Simulation summary

Task: estimate the r2SCAN ΔSCF on r2SCAN+rVV10 geometries result for a Cl atom (bonded to Ti of the surface) of reacted SiCl4 (split into Cl3Si (on O and Ti) and Cl (on Ti)) on pristine (101) facet of anatase TiO2 (coverage 0.86 per nm²) (remark: its lab check passed, but had no case like this; other products may be lower).
Answer: Cl 2p3/2 BE (vs. E_vac of the adsorbate-free surface, one-point calibration to experiment) 203.16 eV

Task: estimate the PBEsol on HSE06 geometries result for a vanadium interstitial defect in zinc-blende Si0.5Ge0.5 (an ordered alloy, charge +1, spin 2, about Td symmetry, nucleus: Si with 4 Ge at 2.38 to 2.46 Å and 1 V at 2.51 Å, 2.51 Å from the atom with the most spin, mean of 4 alike) (remark: the ground state is unsure; not a gapped ground state in this method).
Answer: N↑ − N↓ in the atom's Voronoi cell 0.099 electrons

Q: What does r2SCAN give for As impurity at the Sigma 3 (112) symmetric tilt boundary about [1-10] in bcc Mo (one solute atom per 0.73 nm²) (remark: this method missed its lab check)?
A: The minimum segregation energy over all sites, relative to a substitutional site in bulk Mo (negative if bound) is -0.41 eV.

Q: What does PBEsol on HSE06 geometries give for a defect pair of a silicon-on-nitrogen antisite and titanium substituting for silicon (Si(N)–Ti(Si)) in beta-Si3N4 (charge +3, spin 1, on the N site with 3 Si at a mean 1.74 Å, about Cs symmetry, nucleus: Si with 3 N at 1.70 to 1.75 Å, 2.71 Å from the atom with the most spin, mean of 2 alike)?
A: The N↑ − N↓ in the atom's Voronoi cell is 0.070 electrons.